DFT results

amorphous ZrO2 on amorphous Al2O3, Al atom (bonded to 4 O at 1.72 to 1.77 Å; 2.0 Å from the defect's centre; 1.1 Å into the amorphous Al2O3 from the interface) at an O vacancy (charge +2; 0.5 Å into the amorphous Al2O3 from the interface) in a stack | HSE06 hybrid DFT (remark: one small model of the interface; includes a wider rearrangement of the stack) | ground-state IAO charge of Al 1.28 e
amorphous Al2O3 on an amorphous InGaZn4O7 substrate, Al atom (bonded to 5 O at 1.75 to 2.01 Å; 3.0 Å from the defect's centre; 3.1 Å into the amorphous Al2O3 from the interface) at an O vacancy with added S (charge +6; 0.9 Å into the amorphous Al2O3 from the interface) in a stack | HSE06 hybrid DFT (remark: one small model of the interface; includes a wider rearrangement of the stack; an unsure alignment; atoms move off their sites; the passivant doesn't stay bonded at the defect) | ground-state IAO charge of Al 1.30 e
single-layer WSe2 with an amorphous Al2O3 overlayer, Al atom (bonded to 4 O at 1.68 to 1.84 Å; 1.7 Å from the defect's centre; 2.4 Å into the amorphous Al2O3 from the interface) at an O dangling bond (backed by two Al) (charge -1; 1.5 Å into the amorphous Al2O3 from the interface) in a stack | HSE06 on HSE06+D3(BJ) geometries (remark: one small model of the interface) | ground-state IAO charge of Al 1.34 e
Al2O3 on (0001)-oriented GaN, Al atom (bonded to 1 H at 1.62 Å and 4 O at 1.86 to 1.91 Å; bonded to the added H; 4.3 Å into the amorphous Al2O3 from the interface at the Ga face (0001) of GaN) at interstitial H (charge -1; 5.2 Å into the amorphous Al2O3 from the interface at the Ga face (0001) of GaN) in a stack | HSE06 hybrid DFT (remark: one small model of the interface; the glass has partly ordered; atoms move off their sites) | ground-state IAO charge of Al 1.16 e
SiO2 on Si(001), added Al atom (bonded to 3 Si at 2.40 to 2.48 Å; 0.8 Å into the Si from the interface) at a Si dangling bond (backed by three Si, a model of the Pb1 centre) with Al in place of the Si (charge 0; 0.8 Å into the Si from the interface) in a stack | HSE06 hybrid DFT (remark: one small model of the interface) | ground-state IAO charge of Al 0.17 e
amorphous HfO2 on an amorphous Al2O3 substrate, Al atom (bonded to 5 O at 1.76 to 1.95 Å; 2.2 Å from the defect's centre; 0.9 Å into the amorphous Al2O3 from the interface) at an O vacancy with added H (charge +3; 1.2 Å into the amorphous HfO2 from the interface) in a stack | HSE06 hybrid DFT (remark: one small model of the interface; includes a wider rearrangement of the stack; atoms move off their sites; the passivant doesn't stay bonded at the defect) | ground-state IAO charge of Al 1.31 e
single-layer MoS2 with an amorphous Al2O3 overlayer, Al atom (bonded to 3 O at 1.68 to 1.81 Å and 1 S at 2.41 Å; bonded to the added S; 2.0 Å into the amorphous Al2O3 from the interface) at S on O's site (charge +2; 0.6 Å into the amorphous Al2O3 from the interface) in a stack | HSE06 on HSE06+D3(BJ) geometries (remark: one small model of the interface; includes a wider rearrangement of the stack; atoms move off their sites) | ground-state IAO charge of Al 1.25 e